Relaxed structures from a DFT study of these cases:
- C on Ga's site with added H near the interface of Si3N4 on the polar faces of GaN
- C on Ga's site near the interface of Si3N4 on the polar faces of GaN

They can include metastable forms and reference structures, such as a clean host or a free molecule. Learned potentials proposed many of the starting structures, and made any amorphous part.

A periodic cell (CGa74H22N146Si50), relaxed in r2SCAN:
293
Lattice="11.4786 0 0 -0.4415 11.4701 0 -0.2932 -0.2245 23.9293" pbc="T T T"
H 7.227 10.287 0.021
N 10.156 1.226 0.445
N 0.026 6.621 0.548
N 9.18 4.399 0.687
N 1.674 0.418 0.839
N 6.986 1.953 0.799
N 3.835 2.704 0.845
N 0.759 3.556 0.839
N 6.129 4.971 0.774
N 2.153 8.844 0.839
N 10.527 9.623 0.79
N 4.297 11.081 0.779
N 3.046 5.762 0.871
N 8.295 7.344 0.928
N 5.251 8.067 0.897
N 7.407 10.391 1.009
Ga 8.731 2.486 1.255
Ga 9.221 10.961 1.322
Ga 0.394 1.666 1.367
Ga 5.686 3.158 1.416
Ga 10.946 4.861 1.427
Ga 4.74 6.248 1.421
Ga 1.774 7.016 1.379
Ga 10.125 7.827 1.356
Ga 0.827 10.171 1.396
Ga 6.521 0.261 1.455
Ga 3.359 0.888 1.458
Ga 2.576 4.071 1.477
Ga 7.841 5.549 1.469
Ga 3.902 9.328 1.494
Ga 6.987 8.602 1.562
N 0.335 1.712 3.346
N 8.78 2.476 3.274
N 10.952 4.805 3.346
N 10.088 7.821 3.318
N 9.2 10.913 3.304
N 6.51 0.173 3.406
N 3.446 0.922 3.411
N 5.632 3.233 3.373
N 2.551 3.975 3.416
N 7.858 5.524 3.385
N 4.795 6.292 3.387
N 1.673 7.066 3.364
N 3.884 9.342 3.414
N 0.789 10.099 3.37
N 6.982 8.59 3.465
Ga 1.656 0.419 4.01
Ga 10.071 1.207 4.009
Ga 6.992 1.972 3.967
Ga 3.88 2.704 4.04
Ga 0.785 3.476 4.009
Ga 9.193 4.238 3.986
Ga 6.081 5.003 4.023
Ga 3.005 5.779 3.992
Ga -0.073 6.575 4.028
Ga 8.331 7.31 4.023
Ga 2.096 8.84 4.035
Ga 10.507 9.621 3.991
Ga 7.435 10.405 4.016
Ga 5.205 8.059 4.058
Ga 4.318 11.133 4.062
N 6.977 1.957 5.935
N 9.19 4.231 5.933
N 1.646 0.403 5.988
N 10.062 1.178 5.979
N 3.868 2.697 5.992
N 0.783 3.458 5.965
N 6.083 4.993 5.959
N 2.995 5.762 5.954
N -0.094 6.541 5.976
N 8.313 7.307 5.959
N 5.19 8.061 5.988
N 2.09 8.845 5.987
N 10.489 9.606 5.954
N 7.423 10.387 5.966
N 4.303 11.127 6.003
Ga 6.518 0.18 6.599
Ga 3.4 0.92 6.645
Ga 8.732 2.453 6.598
Ga 5.639 3.208 6.603
Ga 2.546 3.981 6.613
Ga 10.953 4.738 6.591
Ga 7.854 5.51 6.562
Ga 4.759 6.262 6.602
Ga 1.691 7.047 6.598
Ga 10.067 7.835 6.619
Ga 6.97 8.591 6.574
Ga 3.862 9.337 6.619
Ga 9.181 10.865 6.644
Ga 0.347 1.682 6.656
Ga 0.756 10.1 6.668
N 10.97 4.722 8.54
N 7.847 5.502 8.483
N 4.764 6.242 8.546
N 1.703 7.039 8.537
N 6.955 8.597 8.499
N 6.482 0.175 8.553
N 3.367 0.907 8.605
N 0.345 1.659 8.637
N 8.722 2.449 8.552
N 5.616 3.194 8.554
N 2.539 3.966 8.573
N 10.073 7.832 8.568
N 3.851 9.32 8.555
N 9.166 10.845 8.622
N 0.725 10.063 8.666
Ga 9.175 4.262 9.127
Ga -0.073 6.536 9.095
Ga 8.282 7.299 9.15
Ga 5.205 8.04 9.134
Ga 10.035 1.174 9.227
Ga 6.95 1.947 9.197
Ga 3.85 2.69 9.23
Ga 6.106 4.973 9.171
Ga 2.998 5.747 9.201
Ga 2.102 8.809 9.242
Ga 7.361 10.367 9.18
Ga 4.263 11.103 9.188
Ga 0.802 3.445 9.264
Ga 1.637 0.348 9.352
Ga 10.435 9.569 9.381
N 0.033 6.488 11.012
N 8.226 7.31 10.99
N 9.187 4.32 11.053
N 6.117 4.922 11.125
N 3.012 5.733 11.149
N 5.213 8.007 11.062
N 7.235 10.411 11.124
N 4.184 11.07 11.129
N 9.982 1.204 11.169
N 6.949 1.947 11.169
N 3.838 2.678 11.186
N 2.182 8.765 11.188
N 0.806 3.427 11.278
H 10.738 7.079 11.323
N 1.609 0.261 11.351
N 10.016 9.588 11.493
Ga 7.005 8.554 11.621
Ga 6.351 0.168 11.721
Ga 8.722 2.576 11.711
Ga 10.955 4.775 11.659
Ga 7.866 5.643 11.686
Ga 4.808 6.222 11.699
Ga 3.951 9.243 11.739
Ga 5.608 3.183 11.771
Ga 1.729 7.004 11.817
Ga 3.385 0.898 11.906
Ga 0.282 1.599 11.902
Ga 2.589 3.996 11.935
Ga 8.849 11.043 11.908
Ga 1.034 9.904 12.242
C 10.713 8.958 12.45
H 0.121 1.493 13.446
N 10.187 8.129 13.442
H 3.651 1.1 13.469
N 6.071 0.06 13.574
N 8.934 3.044 13.559
N 10.832 5.326 13.573
N 8.218 5.943 13.6
N 5.082 6.115 13.601
N 7.005 8.392 13.552
N 1.511 7.173 13.744
N 2.974 4.31 13.799
N 4.141 8.683 13.755
N 8.992 0.052 13.932
N 5.568 3.148 13.873
H 0.036 4.686 14.026
Si 8.465 7.601 14.004
H 6.552 3.384 14.05
Si 9.191 4.678 14.081
H 4.352 9.633 14.1
N 1.771 9.854 14.094
Si -0.103 6.945 14.226
Si 5.57 7.63 14.182
H 0.454 2.717 14.406
Si 4.581 4.678 14.356
H 9.31 11.025 14.443
Si 2.512 8.349 14.532
Si 5.594 1.383 14.614
Si 6.939 11.234 14.625
Si 8.829 1.79 14.715
N 0.565 3.454 15.11
N 7.259 1.432 15.293
Si 2.198 3.933 15.261
Si 0.989 10.631 15.313
N 1.551 0.846 15.522
N 9.238 4.391 15.739
N 8.576 8.01 15.742
N 10.742 10.65 15.676
N 4.673 0.494 15.942
N 10.118 1.87 15.889
N 3.389 2.771 15.857
N 5.774 7.669 15.901
N 6.603 10.222 15.926
N -0.348 6.873 15.965
Si 10.639 3.495 16.148
N 4.729 4.864 16.089
N 2.878 8.035 16.21
Si -0.084 0.825 16.263
Si 3.044 1.214 16.304
H 9.107 5.172 16.37
N 1.974 5.286 16.388
Si 7.106 8.644 16.402
Si 9.842 7.657 16.857
Si 4.46 7.939 16.921
Si 5.295 10.893 16.936
Si 4.559 3.377 16.992
N 1.355 10.066 16.953
H 6.447 2.104 17.075
Si 0.523 5.795 17.128
Si 3.468 5.428 17.202
Si -0.31 10.232 17.316
N -0.382 4.246 17.589
Si 2.572 9.171 17.631
N 4.306 9.587 17.552
N 5.72 2.399 17.732
H 6.832 6.063 17.805
N 2.611 1.388 17.944
N 10.342 8.95 17.938
N -0.128 0.352 17.993
N 9.415 6.481 18.03
N 4.121 6.709 18.113
N 7.149 8.791 18.126
N 6.886 0.151 18.177
N 3.509 4.036 18.202
H 2.081 0.638 18.362
N 0.628 6.779 18.567
H 8.752 2.166 18.674
Si 7.952 6.016 18.757
Si 2.691 2.764 18.947
Si 7.407 10.386 18.874
Si 10.085 3.911 19.034
N 9.668 2.232 19.11
Si 5.941 1.3 19.157
N 8.377 4.456 19.315
Si 10.583 6.54 19.336
Si 10.386 0.711 19.415
N 2.146 8.852 19.352
N 9.008 10.695 19.501
Si 10.134 9.316 19.642
Si 6.532 8.145 19.698
Si 4.305 6.29 19.833
N 5 -0.043 19.949
Si 1.622 7.279 19.947
N 1.309 3.045 19.967
N 3.829 2.324 20.131
N 10.946 5.009 20.053
N 5.447 4.916 20.179
N 7.523 6.873 20.217
N 2.583 5.875 20.271
N 9.915 7.783 20.298
N 4.929 7.941 20.27
N 6.664 9.77 20.302
N 6.428 2.498 20.372
Si 7.133 4.074 20.428
N 2.164 0.331 20.509
Si 1.134 4.669 20.614
N -0.003 9.901 20.596
Si 1.744 10.075 20.589
Si 3.797 0.759 20.796
Si 4.92 3.38 20.77
Si 4.805 9.75 20.799
N 11.007 0.949 21.132
Si 1.148 1.609 21.055
H -0.362 10.717 21.109
Si 8.712 7.377 21.456
H 0.174 8.239 21.525
N 0.714 7.374 21.565
N 3.162 9.885 21.676
Si 7.279 10.102 21.91
N 8.378 0.293 22.137
N 7.375 4.322 22.173
N 0.776 4.833 22.32
N 8.223 8.751 22.305
N 4.53 3.642 22.425
N 9.556 6.032 22.355
N 5.551 10.159 22.398
H 7.577 0.826 22.499
N 4.095 0.945 22.475
Si 9.814 1.263 22.502
N 1.688 2.307 22.54
N 10.129 3.038 22.521
H 5.505 6.127 22.582
Si -0.158 6.241 22.653
Si 8.976 4.401 22.842
Si 0.389 3.354 23.046
Si 5.797 4.727 22.956
Si 4.066 10.83 22.959
Si 3.439 2.407 23.053
H 1.912 8.615 23.746
H 10.16 9.382 23.698
H 7.95 7.263 23.845
H 4.994 7.891 23.806

A periodic cell (CGa74H22N146Si50, charge -1, net moment 1 μB), relaxed in r2SCAN:
293
Lattice="11.4786 0 0 -0.4415 11.4701 0 -0.2932 -0.2245 23.9293" pbc="T T T"
H 7.215 10.307 0.012
N 10.157 1.226 0.439
N 0.027 6.619 0.546
N 9.18 4.397 0.683
N 1.681 0.423 0.828
N 6.986 1.958 0.787
N 3.835 2.706 0.842
N 0.76 3.558 0.837
N 6.129 4.972 0.767
N 2.161 8.846 0.822
N 10.531 9.626 0.772
N 4.3 11.083 0.778
N 3.053 5.763 0.854
N 8.296 7.346 0.916
N 5.253 8.068 0.881
N 7.407 10.398 0.999
Ga 8.729 2.49 1.252
Ga 10.127 7.83 1.342
Ga 9.223 10.963 1.307
Ga 0.399 1.668 1.356
Ga 5.688 3.162 1.412
Ga 10.945 4.862 1.421
Ga 4.744 6.251 1.415
Ga 1.782 7.018 1.362
Ga 0.835 10.173 1.377
Ga 6.522 0.269 1.45
Ga 3.366 0.891 1.453
Ga 2.58 4.077 1.47
Ga 7.841 5.551 1.46
Ga 6.988 8.606 1.543
Ga 3.91 9.33 1.486
N 0.346 1.728 3.327
N 8.783 2.492 3.262
N 10.958 4.814 3.335
N 1.687 7.074 3.34
N 10.095 7.83 3.298
N 0.805 10.11 3.348
N 9.208 10.927 3.282
N 6.518 0.188 3.396
N 3.463 0.934 3.4
N 5.643 3.245 3.368
N 2.562 3.989 3.409
N 7.864 5.533 3.373
N 4.804 6.304 3.379
N 6.986 8.601 3.443
N 3.9 9.353 3.401
Ga 1.67 0.437 3.986
Ga 10.081 1.225 3.985
Ga 7.001 1.983 3.969
Ga 3.891 2.718 4.036
Ga 0.794 3.492 4.002
Ga 9.2 4.252 3.982
Ga 6.09 5.016 4.021
Ga 3.015 5.793 3.991
Ga -0.058 6.585 4.006
Ga 8.333 7.322 4.004
Ga 2.113 8.846 4.013
Ga 10.518 9.633 3.963
Ga 7.44 10.415 3.996
Ga 5.216 8.072 4.057
Ga 4.331 11.144 4.061
N 1.67 0.441 5.95
N 10.079 1.212 5.941
N 6.992 1.971 5.934
N 9.203 4.255 5.925
N 3.011 5.786 5.949
N -0.07 6.556 5.942
N 8.314 7.325 5.931
N 10.509 9.627 5.912
N 7.43 10.401 5.936
N 3.888 2.72 5.983
N 0.798 3.486 5.953
N 6.097 5.013 5.955
N 5.206 8.081 5.984
N 2.119 8.853 5.953
N 4.324 11.142 6.002
Ga 6.543 0.19 6.61
Ga 3.423 0.943 6.637
Ga 0.362 1.707 6.633
Ga 8.75 2.475 6.595
Ga 5.659 3.228 6.605
Ga 2.564 4.005 6.607
Ga 10.967 4.766 6.588
Ga 7.869 5.535 6.563
Ga 4.775 6.285 6.608
Ga 1.701 7.07 6.596
Ga 10.08 7.844 6.564
Ga 6.987 8.614 6.575
Ga 3.874 9.352 6.626
Ga 0.794 10.128 6.602
Ga 9.192 10.897 6.589
N 8.745 2.477 8.543
N 10.985 4.76 8.535
N 7.864 5.534 8.481
N 4.782 6.273 8.548
N 1.709 7.071 8.538
N 10.082 7.832 8.482
N 6.973 8.63 8.499
N 9.18 10.9 8.528
N 6.521 0.182 8.567
N 3.409 0.941 8.592
N 0.367 1.697 8.606
N 5.645 3.22 8.552
N 2.563 4 8.56
N 3.862 9.338 8.563
N 0.803 10.119 8.55
Ga 9.19 4.288 9.129
Ga -0.074 6.581 9.107
Ga 8.309 7.34 9.147
Ga 10.06 1.191 9.211
Ga 6.977 1.964 9.199
Ga 3.876 2.724 9.224
Ga 0.82 3.484 9.243
Ga 6.126 5.004 9.176
Ga 3.01 5.784 9.203
Ga 5.226 8.073 9.154
Ga 2.095 8.85 9.247
Ga 10.499 9.601 9.236
Ga 7.434 10.385 9.203
Ga 4.295 11.122 9.189
Ga 1.663 0.388 9.304
N 0.01 6.555 11.035
N 8.249 7.361 10.986
N 9.196 4.338 11.052
N 6.133 4.957 11.124
N 3.013 5.779 11.147
N 5.203 8.053 11.08
N 4.246 11.084 11.129
N 10.031 1.24 11.155
N 6.974 1.956 11.167
N 3.865 2.721 11.177
N 0.825 3.496 11.241
N 2.088 8.84 11.223
N 7.409 10.417 11.168
N 1.653 0.357 11.297
H 10.74 7.178 11.355
Ga 6.444 0.152 11.73
Ga 8.746 2.587 11.721
Ga 10.954 4.822 11.658
Ga 7.888 5.686 11.7
Ga 4.815 6.25 11.707
Ga 7.02 8.576 11.689
Ga 5.641 3.207 11.768
Ga 1.719 7.041 11.837
Ga 3.906 9.271 11.764
Ga 3.438 0.932 11.874
Ga 0.323 1.684 11.863
Ga 2.599 4.033 11.927
Ga 9.04 11.061 11.989
Ga 0.882 10.061 12.186
N 10.424 9.838 12.481
C 9.801 8.878 13.16
H 0.174 1.558 13.408
H 3.686 1.107 13.456
N 6.072 0.053 13.572
N 8.89 3.045 13.577
N 10.87 5.2 13.594
N 8.209 5.96 13.588
N 5.021 6.095 13.612
N 6.917 8.344 13.589
N 10.312 7.787 13.72
N 2.95 4.251 13.809
N 1.606 7.053 13.781
N 4.094 8.687 13.776
N 5.554 3.142 13.861
N 8.957 0.118 13.985
H 0.006 4.478 14.002
Si 8.499 7.681 13.997
H 6.534 3.377 14.062
Si 9.163 4.688 14.081
H 4.331 9.627 14.13
N 1.634 9.782 14.062
Si 5.516 7.602 14.204
Si 0.019 6.747 14.314
Si 4.555 4.649 14.355
H 0.456 2.648 14.476
Si 2.478 8.331 14.531
H 9.275 11.07 14.466
Si 5.556 1.367 14.601
Si 8.777 1.802 14.747
Si 6.92 11.238 14.651
N 0.564 3.384 15.181
N 7.198 1.44 15.329
Si 2.19 3.888 15.282
Si 0.921 10.591 15.305
N 1.518 0.808 15.523
N 9.23 4.393 15.747
N 10.688 10.639 15.711
N 8.554 7.994 15.782
N 4.639 0.449 15.937
N 10.074 1.862 15.927
N 3.383 2.725 15.866
N 5.735 7.647 15.925
N 6.58 10.203 15.938
N -0.313 6.772 16.038
N 4.717 4.823 16.093
Si 10.612 3.478 16.177
N 2.845 8.029 16.226
Si -0.121 0.812 16.28
Si 3.015 1.168 16.305
N 1.971 5.236 16.419
H 9.091 5.17 16.379
Si 7.083 8.616 16.406
Si 9.843 7.611 16.855
Si 4.427 7.925 16.937
Si 5.271 10.867 16.939
Si 4.549 3.336 16.996
N 1.323 10.05 16.954
H 6.42 2.052 17.065
Si 3.472 5.394 17.211
Si 0.528 5.732 17.189
Si -0.338 10.217 17.333
N 11.077 4.202 17.631
Si 2.54 9.158 17.632
N 4.278 9.571 17.575
N 5.706 2.358 17.737
H 6.821 6.046 17.818
N 2.586 1.359 17.95
N -0.145 0.338 18.017
N 10.349 8.911 17.954
N 9.407 6.458 18.054
N 4.103 6.683 18.124
N 7.12 8.768 18.138
N 6.876 0.124 18.188
N 3.511 4.003 18.214
H 2.032 0.624 18.36
N 0.628 6.731 18.616
H 8.742 2.135 18.662
Si 7.942 6 18.768
Si 2.676 2.738 18.949
Si 7.393 10.356 18.878
Si 10.062 3.88 19.063
Si 5.938 1.274 19.16
N 9.632 2.203 19.15
N 8.359 4.435 19.325
Si 10.365 0.685 19.432
Si 10.569 6.512 19.357
N 2.126 8.835 19.363
N 8.996 10.663 19.513
Si 10.129 9.288 19.649
Si 6.517 8.125 19.704
Si 4.293 6.272 19.841
N 4.989 -0.06 19.959
N 1.295 3.027 19.972
Si 1.618 7.26 19.971
N 3.805 2.307 20.145
N 10.922 4.979 20.083
N 5.439 4.899 20.184
N 7.511 6.858 20.23
N 2.581 5.855 20.297
N 9.912 7.761 20.319
N 4.915 7.921 20.282
N 6.651 9.751 20.311
N 6.41 2.478 20.376
Si 7.118 4.051 20.433
N 2.151 0.313 20.52
Si 1.121 4.651 20.62
N -0.015 9.881 20.614
Si 1.73 10.057 20.598
Si 3.784 0.742 20.801
Si 4.905 3.363 20.767
Si 4.795 9.734 20.804
N 10.997 0.93 21.145
Si 1.137 1.593 21.06
H -0.377 10.697 21.125
Si 8.701 7.363 21.464
H 0.173 8.23 21.542
N 0.713 7.365 21.588
N 3.152 9.871 21.685
Si 7.271 10.088 21.912
N 8.37 0.28 22.142
N 7.368 4.305 22.174
N 0.771 4.824 22.327
N 8.213 8.738 22.314
N 4.524 3.633 22.424
N 9.547 6.022 22.365
N 5.543 10.147 22.404
H 7.569 0.814 22.501
N 4.086 0.935 22.479
Si 9.807 1.254 22.503
N 1.681 2.298 22.541
N 10.123 3.029 22.52
H 5.5 6.117 22.573
Si -0.164 6.232 22.658
Si 8.971 4.391 22.839
Si 5.791 4.718 22.949
Si 0.383 3.346 23.046
Si 4.061 10.823 22.961
Si 3.432 2.401 23.051
H 1.926 8.617 23.729
H 10.164 9.383 23.68
H 7.951 7.267 23.834
H 4.992 7.892 23.79

A periodic cell (CGa74H22N146Si50, charge -1, net moment 1 μB), relaxed in r2SCAN:
293
Lattice="11.4786 0 0 -0.4415 11.4701 0 -0.2932 -0.2245 23.9293" pbc="T T T"
H 7.214 10.309 0.015
N 10.158 1.225 0.441
N 0.029 6.618 0.546
N 9.18 4.394 0.684
N 1.682 0.421 0.832
N 6.986 1.957 0.788
N 3.834 2.705 0.844
N 0.761 3.556 0.836
N 6.127 4.971 0.767
N 2.163 8.846 0.82
N 10.533 9.625 0.772
N 4.297 11.085 0.783
N 3.054 5.761 0.852
N 8.296 7.343 0.917
N 5.253 8.067 0.878
N 7.408 10.399 1.002
Ga 8.73 2.488 1.249
Ga 10.128 7.828 1.338
Ga 9.225 10.962 1.305
Ga 6.521 0.269 1.449
Ga 0.4 1.668 1.354
Ga 5.687 3.161 1.41
Ga 10.946 4.859 1.416
Ga 4.745 6.25 1.412
Ga 1.784 7.016 1.356
Ga 0.836 10.171 1.376
Ga 3.366 0.892 1.455
Ga 2.579 4.076 1.469
Ga 7.84 5.547 1.455
Ga 6.987 8.605 1.536
Ga 3.911 9.329 1.484
N 0.35 1.725 3.327
N 8.786 2.487 3.26
N 10.961 4.807 3.33
N 1.693 7.072 3.335
N 10.098 7.826 3.296
N 0.809 10.107 3.349
N 9.211 10.923 3.282
N 6.52 0.186 3.395
N 3.465 0.933 3.402
N 5.645 3.242 3.366
N 2.564 3.987 3.408
N 7.864 5.526 3.367
N 4.806 6.302 3.377
N 6.986 8.599 3.437
N 3.903 9.351 3.401
Ga 1.673 0.436 3.983
Ga 10.084 1.223 3.981
Ga 7.004 1.981 3.967
Ga 3.893 2.717 4.035
Ga 0.798 3.488 4.001
Ga 9.203 4.248 3.977
Ga 6.09 5.012 4.017
Ga 3.019 5.791 3.99
Ga -0.05 6.576 3.992
Ga 8.33 7.315 3.988
Ga 2.118 8.842 4.009
Ga 10.521 9.629 3.959
Ga 7.441 10.411 3.989
Ga 5.219 8.068 4.054
Ga 4.334 11.142 4.06
N 1.679 0.441 5.949
N 10.086 1.21 5.939
N 6.998 1.967 5.932
N 9.208 4.248 5.919
N 3.014 5.785 5.949
N -0.057 6.539 5.924
N 8.307 7.313 5.911
N 10.515 9.618 5.916
N 7.433 10.397 5.93
N 3.891 2.721 5.982
N 0.805 3.478 5.953
N 6.096 5.009 5.95
N 5.213 8.077 5.983
N 2.129 8.849 5.951
N 4.33 11.139 6.001
Ga 10.077 7.808 6.514
Ga 6.549 0.188 6.609
Ga 3.434 0.944 6.634
Ga 0.368 1.704 6.637
Ga 8.755 2.471 6.595
Ga 5.663 3.225 6.602
Ga 2.568 4.005 6.611
Ga 10.972 4.756 6.586
Ga 7.869 5.523 6.553
Ga 4.778 6.282 6.609
Ga 1.704 7.067 6.597
Ga 6.993 8.609 6.571
Ga 3.885 9.349 6.625
Ga 0.814 10.129 6.584
Ga 9.189 10.9 6.57
N 10.072 7.783 8.421
N 8.754 2.462 8.542
N 5.653 3.215 8.547
N 10.988 4.75 8.53
N 7.865 5.514 8.467
N 4.784 6.274 8.55
N 1.706 7.077 8.538
N 6.987 8.627 8.495
N 0.808 10.119 8.546
N 9.193 10.888 8.521
N 6.539 0.175 8.567
N 3.425 0.942 8.587
N 0.374 1.692 8.613
N 2.566 4.004 8.566
N 3.874 9.338 8.562
Ga 10.498 9.551 8.988
Ga 9.194 4.279 9.131
Ga -0.076 6.568 9.112
Ga 8.306 7.312 9.137
Ga 10.07 1.183 9.224
Ga 6.983 1.961 9.2
Ga 3.885 2.733 9.223
Ga 6.129 5 9.176
Ga 3.008 5.792 9.214
Ga 5.242 8.071 9.158
Ga 7.443 10.376 9.214
Ga 4.309 11.122 9.19
Ga 1.685 0.398 9.304
Ga 0.823 3.486 9.256
Ga 2.112 8.849 9.255
N 10.492 9.367 10.862
N 9.196 4.329 11.049
N 0 6.549 11.027
N 8.244 7.32 10.968
N 6.132 4.959 11.118
N 5.243 8.052 11.083
N 4.264 11.092 11.128
N 10.035 1.239 11.165
N 6.98 1.955 11.167
N 3.885 2.758 11.174
N 3.005 5.808 11.158
N 2.147 8.852 11.219
N 7.416 10.414 11.182
N 1.723 0.415 11.289
N 0.827 3.502 11.251
H 10.741 7.166 11.395
Ga 6.452 0.152 11.733
Ga 8.753 2.586 11.717
Ga 10.948 4.829 11.679
Ga 7.887 5.665 11.714
Ga 4.817 6.254 11.707
Ga 7.066 8.554 11.691
Ga 5.658 3.22 11.778
Ga 3.955 9.266 11.765
Ga 3.491 0.981 11.866
Ga 0.34 1.689 11.869
Ga 2.6 4.058 11.932
Ga 1.683 7.068 11.851
C 10.582 9.907 11.958
Ga 8.977 11.114 12.087
Ga 1.1 10.141 12.24
H 0.197 1.517 13.41
H 3.749 1.136 13.454
N 6.098 0.042 13.577
N 8.92 2.98 13.576
N 10.804 5.227 13.589
N 8.104 5.826 13.632
N 5.034 6.111 13.609
N 10.056 7.915 13.643
N 7.015 8.322 13.599
N 2.96 4.283 13.809
N 1.432 7.158 13.763
N 4.103 8.671 13.768
N 5.572 3.148 13.871
N 8.984 0.06 14.035
H 0.001 4.584 14.022
H 6.549 3.393 14.077
Si 9.155 4.62 14.085
Si 8.499 7.496 14.09
H 4.299 9.611 14.143
N 1.726 9.856 14.087
Si -0.236 6.923 14.236
Si 5.553 7.615 14.196
Si 4.569 4.666 14.36
H 0.448 2.678 14.455
Si 2.444 8.319 14.526
H 9.298 11.011 14.538
Si 5.572 1.364 14.6
Si 6.925 11.216 14.677
Si 8.798 1.775 14.772
N 0.562 3.406 15.165
N 7.215 1.418 15.34
Si 2.185 3.914 15.276
Si 0.93 10.606 15.32
N 1.523 0.819 15.538
N 10.693 10.649 15.705
N 9.214 4.348 15.755
N 4.647 0.46 15.936
N 10.093 1.857 15.942
N 3.38 2.742 15.862
N 5.713 7.65 15.919
N 8.485 7.884 15.858
N -0.36 6.797 16.026
N 6.577 10.184 15.957
N 4.719 4.836 16.099
Si 10.624 3.481 16.18
N 2.827 8.025 16.218
Si -0.105 0.815 16.298
Si 3.024 1.184 16.304
H 9.057 5.14 16.364
N 1.968 5.254 16.414
Si 7.06 8.589 16.442
Si 9.819 7.592 16.882
Si 4.406 7.925 16.926
Si 5.264 10.864 16.945
Si 4.548 3.346 16.995
N 1.305 10.039 16.957
H 6.418 2.056 17.073
Si 3.461 5.399 17.214
Si 0.512 5.768 17.153
Si -0.357 10.204 17.328
N 11.084 4.215 17.627
Si 2.527 9.155 17.633
N 4.261 9.572 17.567
N 5.701 2.363 17.74
H 6.817 6.048 17.842
N -0.145 0.326 18.025
N 2.595 1.36 17.95
N 10.314 8.916 17.96
N 9.407 6.444 18.091
N 4.092 6.691 18.125
N 6.864 0.123 18.195
N 3.508 4.006 18.215
N 7.092 8.768 18.165
H 2.04 0.622 18.354
N 0.62 6.745 18.609
H 8.749 2.142 18.658
Si 7.938 5.996 18.792
Si 2.676 2.739 18.949
Si 7.379 10.356 18.892
N 9.64 2.208 19.144
Si 10.068 3.889 19.055
Si 5.927 1.275 19.164
N 8.358 4.428 19.339
Si 10.36 0.686 19.433
Si 10.573 6.514 19.372
N 2.124 8.838 19.367
N 8.983 10.669 19.523
Si 6.509 8.123 19.725
Si 10.118 9.291 19.656
Si 4.286 6.273 19.842
N 4.983 -0.064 19.965
N 1.296 3.025 19.973
Si 1.613 7.26 19.963
N 3.806 2.305 20.144
N 10.928 4.979 20.087
N 5.436 4.899 20.187
N 2.575 5.854 20.294
N 7.505 6.858 20.253
N 9.91 7.766 20.333
N 4.905 7.919 20.295
N 6.643 9.751 20.329
N 6.404 2.474 20.383
Si 7.118 4.042 20.439
N 2.147 0.313 20.521
Si 1.123 4.651 20.619
N -0.021 9.883 20.617
Si 1.724 10.057 20.6
Si 3.779 0.741 20.804
Si 4.901 3.364 20.769
Si 4.788 9.733 20.814
N 10.993 0.931 21.147
Si 1.134 1.593 21.059
H -0.38 10.7 21.128
Si 8.699 7.367 21.474
H 0.171 8.228 21.542
N 0.712 7.364 21.586
N 3.144 9.871 21.693
Si 7.266 10.09 21.924
N 8.365 0.282 22.15
N 7.366 4.3 22.18
N 0.774 4.823 22.329
N 8.21 8.742 22.328
N 4.518 3.633 22.426
N 9.546 6.02 22.37
N 5.536 10.146 22.416
H 7.565 0.819 22.507
N 4.081 0.936 22.482
Si 9.805 1.255 22.502
N 1.678 2.295 22.543
N 10.122 3.029 22.523
H 5.499 6.118 22.575
Si -0.163 6.23 22.655
Si 8.97 4.39 22.839
Si 5.788 4.718 22.948
Si 0.382 3.345 23.045
Si 4.053 10.824 22.965
Si 3.428 2.401 23.052
H 1.929 8.619 23.727
H 10.164 9.383 23.68
H 7.951 7.266 23.835
H 4.99 7.892 23.787
